Task: estimate the r2SCAN+U result for CoSO4 (Cmcm).
Answer: isochoric specific heat at 298 K 0.627 J/(g K)

Q: What does r2SCAN give for cubic MgNbRuIn (F-43m, no. 216)?
A: The elastic constant (C11) is 190 GPa, the elastic constant (C12) is 134 GPa and the elastic constant (C44) is 73.7 GPa.

Task: estimate the HSE06 + spin-orbit coupling result for orthorhombic Ag3VS4 (Pmn21, no. 31).
Answer: undoped conductivity over relaxation time (a, 900 K) 0.0022 ×10¹⁸ per Ω m s, undoped conductivity over relaxation time (b, 900 K) 0.0017 ×10¹⁸ per Ω m s and undoped conductivity over relaxation time (c, 900 K) 0.0025 ×10¹⁸ per Ω m s

Q: What does HSE06 + spin-orbit coupling give for holes in Rb2SiAs2 (Ibam)?
A: The Seebeck coefficient at 600 K (doping 1e+18 per cm³) is 611 μV/K, the Seebeck coefficient at 600 K (doping 1e+19 per cm³) is 414 μV/K, the Seebeck coefficient at 600 K (doping 1e+20 per cm³) is 226 μV/K and the Seebeck coefficient at 600 K (doping 1e+21 per cm³) is 80 μV/K.

Task: estimate the HSE06 + spin-orbit coupling result for holes in CsLiF2 (C2/c) (remark: The holes are so heavy that they may hop rather than move in bands, which the calculation assumes).
Answer: Seebeck coefficient at 300 K (doping 1e+18 per cm³) 803 μV/K, Seebeck coefficient at 300 K (doping 1e+19 per cm³) 605 μV/K, Seebeck coefficient at 300 K (doping 1e+20 per cm³) 407 μV/K and Seebeck coefficient at 300 K (doping 1e+21 per cm³) 214 μV/K

Q: What does r2SCAN and r2SCAN+rVV10 give for tetragonal Cu6TaVTe8 (P-4m2, no. 115)?
A: The static permittivity is 10.3.

Task: estimate the HSE06 + spin-orbit coupling result for holes in InAl3(BO3)4 (R32) (remark: The holes are so heavy that they may hop rather than move in bands, which the calculation assumes).
Answer: Seebeck coefficient at 900 K (doping 1e+18 per cm³) 869 μV/K, Seebeck coefficient at 900 K (doping 1e+19 per cm³) 670 μV/K, Seebeck coefficient at 900 K (doping 1e+20 per cm³) 472 μV/K and Seebeck coefficient at 900 K (doping 1e+21 per cm³) 273 μV/K

Task: estimate the HSE06 + spin-orbit coupling result for hole carriers in monoclinic Ag2CdGeTeSe3 (Cm, no. 8).
Answer: Seebeck coefficient at 300 K (doping 1e+18 per cm³) 431 μV/K, Seebeck coefficient at 300 K (doping 1e+19 per cm³) 246 μV/K, Seebeck coefficient at 300 K (doping 1e+20 per cm³) 116 μV/K and Seebeck coefficient at 300 K (doping 1e+21 per cm³) 57 μV/K

Q: What does r2SCAN+rVV10 and r2SCAN give for cubic Tl3VS4 (I-43m, no. 217)?
A: The strongest Raman line is 169 cm-1, the strongest Raman line percent of area is 82, the strongest Raman line efficiency is 18000 ×10⁻⁹ per cm per sr, the total Raman efficiency is 22000 ×10⁻⁹ per cm per sr and the mean electronic permittivity is 7.44.

Q: What does PBEsol give for orthorhombic NdRe4Si2 (Pnnm, no. 58)?
A: The resistivity at 300 K (a) is 310 μΩ cm, the resistivity at 300 K (b) is 210 μΩ cm and the resistivity at 300 K (c) is 26 μΩ cm.

Q: What does HSE06 + spin-orbit coupling give for n-type conduction in triclinic RbVO2(IO3)2 (P-1, no. 2) (remark: The electrons are so heavy that they may hop rather than move in bands, which the calculation assumes)?
A: The highest power factor over relaxation time (300 K) is 6.4 ×10¹⁰ W/(m K² s), the highest power factor over relaxation time (600 K) is 7.8 ×10¹⁰ W/(m K² s) and the highest power factor over relaxation time (900 K) is 7.8 ×10¹⁰ W/(m K² s).

Task: estimate the r2SCAN result for α-BaAlF5 (at 300 K).
Answer: lattice thermal conductivity 1.6 W/(m K), isotopically pure lattice thermal conductivity 1.6 W/(m K), lattice thermal conductivity in 100 nm grains 1.4 W/(m K), lattice thermal diffusivity 0.64 mm²/s, isochoric heat capacity 2.52 MJ/(m³ K) and heat capacity weighted anharmonic linewidth percent of frequency 2.9

Task: estimate the r2SCAN result for orthorhombic La2Rh5B4 (Fmmm, no. 69).
Answer: highest phonon energy 85 meV

Task: estimate the r2SCAN+U result for triclinic Zr2MoO6 (P-1, no. 2) (at 300 K).
Answer: lattice thermal conductivity 18 W/(m K), isotopically pure lattice thermal conductivity 18 W/(m K), lattice thermal conductivity in 100 nm grains 11 W/(m K), lattice thermal diffusivity 6.4 mm²/s, isochoric heat capacity 2.75 MJ/(m³ K) and heat capacity weighted anharmonic linewidth percent of frequency 1.4

Q: What does r2SCAN+rVV10 give for monoclinic YPaSe4 (C2/m, no. 12) (at 300 K)?
A: The frequency below which heat is carried in 100 nm grains (50%) is 50 cm-1 and the frequency below which heat is carried in 100 nm grains (90%) is 109 cm-1.

Task: estimate the r2SCAN+U result for monoclinic Ca2MnSbO6 (P21/m, no. 11) (at 300 K).
Answer: median free path (heat carriers) 32 nm, median speed (heat carriers) 3.7 km/s and median lifetime (heat carriers) 7.4 ps

Q: What does r2SCAN+rVV10 give for triclinic SrI3 (P-1, no. 2)?
A: The energy of formation is -1.41 eV per atom.

Task: estimate the HSE06 + spin-orbit coupling result for hole carriers in monoclinic KLaGeS4 (P21, no. 4).
Answer: Seebeck coefficient at 600 K (doping 1e+18 per cm³) 636 μV/K, Seebeck coefficient at 600 K (doping 1e+19 per cm³) 438 μV/K, Seebeck coefficient at 600 K (doping 1e+20 per cm³) 242 μV/K and Seebeck coefficient at 600 K (doping 1e+21 per cm³) 58 μV/K

Task: estimate the r2SCAN result for delta-Y2Si2O7 (Pnma, no. 62).
Answer: vibrational free energy (50 K) 84 meV/atom, vibrational free energy (100 K) 83 meV/atom, vibrational free energy (200 K) 75 meV/atom, vibrational free energy (298 K) 62 meV/atom, vibrational free energy (600 K) -14 meV/atom and vibrational free energy (1000 K) -166 meV/atom

Task: estimate the HSE06 + spin-orbit coupling result for monoclinic Na2Cu4S3 (C2/m, no. 12).
Answer: undoped Seebeck coefficient with scattering by density of states (600 K) -338 μV/K and undoped Seebeck coefficient with scattering by density of states (900 K) -156 μV/K

Q: What does r2SCAN give for monoclinic Ag3BiSe4 (C2/m, no. 12)?
A: The highest phonon frequency is 198 cm-1.

Q: What does r2SCAN + spin-orbit coupling give for holes in SrNiC2 (Amm2) (remark: The undoped crystal's own electrons and holes change the coefficient by 10 μV/K or more up to 10¹⁹ per cm³ at 300 K, up to 10²⁰ at 600 K and up to 10²¹ at 900 K, and the second set's often at heavier doping and lower temperature too. Those values, of which some even have their sign reversed, hang on the gap, and on giving electrons and holes the same relaxation time. r2SCAN usually makes a gap too narrow. HSE06 gives these bands a gap of 0.51 eV)?
A: The Seebeck coefficient at 900 K (doping 1e+18 per cm³) is -40 μV/K, the Seebeck coefficient at 900 K (doping 1e+19 per cm³) is -34 μV/K, the Seebeck coefficient at 900 K (doping 1e+20 per cm³) is 29 μV/K and the Seebeck coefficient at 900 K (doping 1e+21 per cm³) is 153 μV/K.

Q: What does r2SCAN give for hexagonal SrGa2P2 (P63/mmc, no. 194) (at 600 K)?
A: The median free path (heat carriers) is 22 nm, the median speed (heat carriers) is 2.8 km/s and the median lifetime (heat carriers) is 9.1 ps.

Q: What does PBEsol + spin-orbit coupling give for cubic TiW3 (Fm-3m, no. 225)?
A: The plasma energy is 7.3 eV, the root mean square Fermi speed is 0.62 ×10⁶ m/s, the states of both spins at Fermi level is 0.82 per eV per atom, the electron phonon coupling lambda is 0.34, the transport electron phonon coupling is 0.36 and the phonon energy below which half of the transport coupling lies is 20 meV.

Task: estimate the r2SCAN + spin-orbit coupling result for hexagonal Ca4Cu3Zn2P5 (P63/mmc, no. 194) (remark: The undoped crystal's own electrons and holes change the coefficient by 10 μV/K or more up to 10¹⁹ per cm³ at 300 K, up to 10¹⁹ at 600 K and up to 10²⁰ at 900 K, and the second set's often at heavier doping and lower temperature too. Those values hang on the gap, and on giving electrons and holes the same relaxation time. r2SCAN usually makes a gap too narrow. HSE06 gives these bands a gap of 0.59 eV).
Answer: undoped conductivity over relaxation time (300 K) 0.56 ×10¹⁸ per Ω m s, undoped conductivity over relaxation time (600 K) 3.2 ×10¹⁸ per Ω m s and undoped conductivity over relaxation time (900 K) 6.9 ×10¹⁸ per Ω m s

Q: What does r2SCAN+rVV10 give for ZnInGaSe4 (I-4) (at 600 K)?
A: The lattice thermal conductivity is 2.9 W/(m K), the isotopically pure lattice thermal conductivity is 3.0 W/(m K), the lattice thermal conductivity in 100 nm grains is 2.0 W/(m K), the lattice thermal diffusivity is 1.8 mm²/s, the isochoric heat capacity is 1.63 MJ/(m³ K) and the heat capacity weighted anharmonic linewidth percent of frequency is 2.1.

Task: estimate the HSE06 + spin-orbit coupling result for holes in KAl(BH4)4 (Fddd).
Answer: Seebeck coefficient at 300 K (doping 1e+18 per cm³) 704 μV/K, Seebeck coefficient at 300 K (doping 1e+19 per cm³) 505 μV/K, Seebeck coefficient at 300 K (doping 1e+20 per cm³) 308 μV/K and Seebeck coefficient at 300 K (doping 1e+21 per cm³) 122 μV/K

Q: What does r2SCAN give for hexagonal Y3Mg3CuZn2 (P-62m, no. 189)?
A: The plasma energy is 3.7 eV, the root mean square Fermi speed is 0.38 ×10⁶ m/s, the states of both spins at Fermi level is 0.78 per eV per atom, the electron phonon coupling lambda is 0.46, the transport electron phonon coupling is 0.51 and the phonon energy below which half of the transport coupling lies is 13 meV.

Q: What does HSE06 + spin-orbit coupling give for rhombohedral LuHCl (R-3m, no. 166)?
A: The undoped conductivity over relaxation time (300 K) is 53 ×10¹⁸ per Ω m s, the undoped conductivity over relaxation time (600 K) is 54 ×10¹⁸ per Ω m s and the undoped conductivity over relaxation time (900 K) is 56 ×10¹⁸ per Ω m s.

Task: estimate the r2SCAN result for cubic BaSnO3 (Pm-3m).
Answer: mean on site force constant (Ba) 113 N/m, mean on site force constant (Sn) 406 N/m and mean on site force constant (O) 167 N/m

Task: estimate the r2SCAN result for monoclinic Na3GaS3 (P21/c, no. 14) (at 300 K).
Answer: lattice thermal conductivity 0.74 W/(m K), isotopically pure lattice thermal conductivity 0.74 W/(m K), lattice thermal conductivity in 100 nm grains 0.69 W/(m K), lattice thermal diffusivity 0.43 mm²/s, isochoric heat capacity 1.72 MJ/(m³ K) and heat capacity weighted anharmonic linewidth percent of frequency 7.6

Q: What does r2SCAN give for rhombohedral ordered ZnSe0.8S0.2 (R3m, no. 160)?
A: The mean linear thermal expansion (1000 K) is 8.5 ppm/K and the mean linear thermal expansion (1300 K) is 8.5 ppm/K.